DFT results

At the PET-OMAD-S (machine-learned potential) level, SnPbSTe (#11) shows a formation energy of -0.40 eV per atom.

According to HSE, NiCo5 (#65) (remark: doubtful: it includes the strain energy of another functional's geometry) has a formation energy of -0.10 eV per atom.

According to r²SCAN, barium metaphosphate (#15) has a formation energy of -2.66 eV per atom.

According to SevenNet-l3i5 (machine-learned potential), Ta5Sb (#65) (remark: doubtful: it relaxed to a cell whose proportions differ from the given one's by over 8%) has a formation energy of 0.01 eV per atom.

At the GGA-PBEsol level, H2TaNbO6 (#146) shows a formation energy of -2.03 eV per atom.

According to TM, YCa2O3 (#164) has a formation energy of -3.02 eV per atom.

According to GGA-PBEsol, GaSc3O (#47) has a formation energy of -1.52 eV per atom.

According to PET-OMat-S (machine-learned potential), Ni3In4Sn (P4mm) has a formation energy of -0.05 eV per atom.

According to MS0, Sc2ZrPd (P4/mmm) has a formation energy of -0.48 eV per atom.

According to GGA-PBEsol, InGeO3 (#162) has a formation energy of -1.57 eV per atom.

At the GAM level, ZnScAlTe4 (I-4) (remark: doubtful: it includes the strain energy of another functional's geometry) shows a formation energy of -0.28 eV per atom.

At the PET-OMat-S (machine-learned potential) level, SnGa3Co4 (#123) shows a formation energy of -0.14 eV per atom.